First-principles data

HSE06 gives a Si dangling bond (backed by three Si, a centre of the Pb family) near the interface of SiO2 on Si(001) under 1.5% biaxial tension (0.9 Å from interface 1 on the Si side) (remark: one site in one model; one charge is only metastable; this method failed its lab check) an E(+1/0) − EV, with EV of Si of -0.10 eV, an energy from the +1/0 defect level up to the conduction band minimum of silicon of 0.98 eV, an ε(+1/0) − E_VBM, a-SiO2 of 3.41 eV and a thermodynamic transition level (+1/0), energy below the conduction band minimum of amorphous SiO2 of 4.06 eV.